First-principles data

Q: What does a tunnelling model on r2SCAN (VASP, relaxed) give for an amorphous Ti0.50Si0.50 contact on Si (sample 10) with Ga at void site 1 of the film, next to 2 Ti and 8 Si atoms?
A: The base-10 logarithm of the contact resistivity in Ω·cm² is -8.57.

Q: What does a tunnelling model on r2SCAN (our DFT code, unrelaxed) give for Si-site As at the junction of amorphous Ti0.50Si0.50 with Si (sample no. 26, layer 2, site no. 2, local environment: 1 Ti, 4 Si)?
A: The base-10 logarithm of the contact resistivity in Ω·cm² is -9.44.

Task: estimate the a tunnelling model on HSE06 (VASP, unrelaxed) result for Si0.5Ge0.5 contacted by amorphous Ti0.50(Si,Ge)0.50 (wide sample 3) with the Si atom at site 3 of plane 5 (first neighbours: 1 Ge, 3 Si) replaced by P.
Answer: base-10 logarithm of the contact resistivity in Ω·cm² -9.27

Task: estimate the a tunnelling model on r2SCAN (VASP, relaxed, spin orbit: False) result for an amorphous Ti0.50Si0.50 contact on Si (sample 4) with Sn at void site 2 of the film, next to 1 Ti and 6 Si atoms.
Answer: base-10 logarithm of the contact resistivity in Ω·cm² -9.27

Q: What does a tunnelling model on r2SCAN (VASP, relaxed) give for Si0.5Ge0.5 contacted by amorphous Ti0.50(Si,Ge)0.50 (wide sample 6) with the Si atom at site 3 of plane 2 (first neighbours: 2 Ge, 2 Si) replaced by Se?
A: The base-10 logarithm of the contact resistivity in Ω·cm² is -9.17.

Q: What does a tunnelling model on HSE06 + SOC give for S for Si in plane 1 (site 7, with 5 Ti and 2 Si as neighbours) at a contact of amorphous Ti0.50Si0.50 on Si, wide sample 3?
A: The base-10 logarithm of the contact resistivity in Ω·cm² is -9.25.

Q: What does a tunnelling model on r2SCAN (VASP, relaxed, spin orbit: False) give for an amorphous Ti0.50Si0.50 contact on Si (sample 10) with Sb at void site 2 of the film, next to 2 Ti and 7 Si atoms?
A: The base-10 logarithm of the contact resistivity in Ω·cm² is -9.38.

Task: estimate the a tunnelling model on r2SCAN (VASP, relaxed, spin orbit: False) result for In for Si in plane 2 (site 1, with 4 Si as neighbours) at a contact of amorphous Ti0.50Si0.50 on Si, sample 19.
Answer: base-10 logarithm of the contact resistivity in Ω·cm² -8.90

Q: What does a tunnelling model on HSE06 + SOC (our DFT code) give for wide sample 3 of the a-Ti0.50(Si,Ge)0.50/Si0.5Ge0.5 interface with the Ge atom at film site 17 replaced by As (coordination shell of 5 Ti, 1 Ge and 3 Si)?
A: The base-10 logarithm of the contact resistivity in Ω·cm² is -8.84.

Q: What does a tunnelling model on r2SCAN (VASP, relaxed) give for the gallium impurity occupying germanium site 24, surrounded by 7 Ti, in an amorphous Ti0.50(Si,Ge)0.50 film contacting Si0.5Ge0.5 (wide sample 6)?
A: The base-10 logarithm of the contact resistivity in Ω·cm² is -9.16.

Q: What does a tunnelling model on r2SCAN (VASP, relaxed) give for the boron impurity in a cavity of the amorphous Ti0.50(Si,Ge)0.50 overlayer at its contact with the Si0.5Ge0.5 substrate (site 1, neighbouring 1 Ti, 1 Ge and 2 Si, sample 14)?
A: The base-10 logarithm of the contact resistivity in Ω·cm² is -9.07.

Q: What does a tunnelling model on r2SCAN (our DFT code, on VASP's structure) give for S replacing Si in atomic layer 5 of the interface between amorphous Ti0.50(Si,Ge)0.50 and Si0.5Ge0.5 (site 4, coordinated to 4 Si, wide sample 5)?
A: The base-10 logarithm of the contact resistivity in Ω·cm² is -9.29.

Task: estimate the a tunnelling model on HSE06 + SOC result for an amorphous Mo0.33Si0.67 contact on Si (sample 3) with Al at void site 2 of the film, next to 1 Mo and 5 Si atoms.
Answer: base-10 logarithm of the contact resistivity in Ω·cm² -8.96

Task: estimate the a tunnelling model on r2SCAN (our DFT code, unrelaxed) result for Al for Si in the film (site 7, with 6 Ti and 2 Si as neighbours) at a contact of amorphous Ti0.50Si0.50 on Si, sample 1.
Answer: base-10 logarithm of the contact resistivity in Ω·cm² -8.54

Task: estimate the a tunnelling model on HSE06 + SOC result for Al for Ge in the film (site 17, with 5 Ti, 1 Ge and 3 Si as neighbours) at a contact of amorphous Ti0.50(Si,Ge)0.50 on Si0.5Ge0.5, wide sample 3.
Answer: base-10 logarithm of the contact resistivity in Ω·cm² -8.81

Task: estimate the a tunnelling model on r2SCAN (VASP, relaxed) result for the selenium impurity occupying silicon site 2 in plane 2, surrounded by 4 Si, at an amorphous Ti0.33Si0.67 contact on silicon (sample 1).
Answer: base-10 logarithm of the contact resistivity in Ω·cm² -9.18

Task: estimate the a tunnelling model on r2SCAN (VASP, relaxed) result for interstitial C in the amorphous film of an a-Ti0.50Si0.50/Si contact (site 1, 1 Ti and 1 Si neighbors, wide sample 8).
Answer: base-10 logarithm of the contact resistivity in Ω·cm² -9.12

Q: What does a tunnelling model on HSE06 + SOC give for the antimony impurity occupying silicon site 3 in plane 3, surrounded by 4 Si, at an amorphous Co0.50Si0.50 contact on silicon (sample 2)?
A: The base-10 logarithm of the contact resistivity in Ω·cm² is -9.30.

Q: What does a tunnelling model on r2SCAN (VASP, relaxed) give for the antimony impurity occupying silicon site 3 in plane 3, surrounded by 4 Si, at an amorphous Ni0.50Si0.50 contact on silicon (sample 4)?
A: The base-10 logarithm of the contact resistivity in Ω·cm² is -9.39.

Task: estimate the a tunnelling model on r2SCAN (VASP, relaxed, cutoff ev: 450) result for the boron impurity occupying silicon site 2 in plane 5, surrounded by 4 Si, at an amorphous Ti0.50Si0.50 contact on silicon (sample 1).
Answer: base-10 logarithm of the contact resistivity in Ω·cm² -9.34

Q: What does a tunnelling model on r2SCAN (VASP, unrelaxed) give for a substitutional antimony impurity at the a-Ti0.33(Si,Ge)0.67-on-Si0.5Ge0.5 contact (sample 4, atomic plane 4, Si site 1, first shell of 1 Ge and 3 Si)?
A: The base-10 logarithm of the contact resistivity in Ω·cm² is -9.52.

Task: estimate the a tunnelling model on r2SCAN (VASP, relaxed) result for P in a void of the film (site 2, with 1 Ti and 4 Si as neighbours) at a contact of amorphous Ti0.50Si0.50 on Si, sample 1.
Answer: base-10 logarithm of the contact resistivity in Ω·cm² -9.26